First-principles data

1. nickel monosilicide(0 0 1) surface (space group Pmmn, No. 59), film 4.7 angstroms in thickness: DFT-PBEsol specific surface energy 1.9 J m-2